First-principles data

BiTeS2 [C2]
functional: HSE06+D3(BJ)
calculated E_g^dir: 1.333 eV